Calculated properties

- interstitial B at the coincidence interface of tetragonal MoSi2(110) with two sheets of graphene, most stable site, one solute atom per 0.71 nm², matched at 4:13 surface cells, rotated by 13.9°, graphene strained by 2.1% and 1.8%: r2SCAN+rVV10 (remark: an idealized interface, with no sites tried inside the graphene) smallest B-C spacing around the B solute 1.73 Å, smallest B-Si spacing around the B solute 1.92 Å, Bader partial charge of the B impurity atom -1.14 e, Voronoi volume VV of solute B 10.9 Å^3